DFT results

| Formula | Symmetry | System | Method | Remark | log₁₀ K<sub>eq</sub> for the pairing reaction X + Y ⇌ XY at 100 °C (dilute limit, concentrations normalized per host atom) | log₁₀ K<sub>eq</sub> for the pairing reaction X + Y ⇌ XY at 400 °C (dilute limit, concentrations normalized per host atom) |
|---|---|---|---|---|---|---|
| molybdenum (Mo) | Im-3m, no. 229 | Mn_Mo + O_i defect complex, 108 atoms in the defect-free supercell | r²SCAN | not checked against measurements; the functionals find different magnetic states; this functional magnetizes the host in some of these cells, perhaps spuriously; only an order of magnitude, with no vibrational entropy | 12.0 | 6.8 |
| copper (Cu) | Fm-3m, no. 225 | substitutional Ta-S pair (both on Cu sites), 108 atoms in the defect-free supercell | r²SCAN | not checked against measurements; the interaction reaches far, so further shells and periodic images may matter; only an order of magnitude, with no vibrational entropy | 4.9 | 3.3 |
| ruthenium (Ru) | P6<sub>3</sub>/mmc, no. 194 | interstitial-substitutional N-P pair (P on the Ru site), 96 atoms in the defect-free supercell | r²SCAN | not checked against measurements; the interaction reaches far, so further shells and periodic images may matter; only an order of magnitude, with no vibrational entropy | 15.9 | 8.9 |